Crystal & Space group & Case & Functional & Remark & Shortest interatomic distance d(Ta–Al) at the highest stress for pairs that were neighbours before straining [Å] & Maximum Ta–Al bond length at peak stress (bonds as defined in the unstrained crystal) [Å] & d_min(Al–Al) at peak stress (neighbor pairs of the unstrained lattice) [Å] & max. Al-Al interatomic distance at max. stress (zero-strain neighbor list) [Å] \\
\hline
TaAl3 (tantalum trialuminide) & No. 139 & D022 structure, uniaxial tension along [100] at a constant hydrostatic pressure of 4 GPa, all other stress components relaxed, stress and strain measured from the hydrostatic state & r²SCAN & past the first instability in r2SCAN & 2.75 & 3.04 & 2.77 & 3.02 \\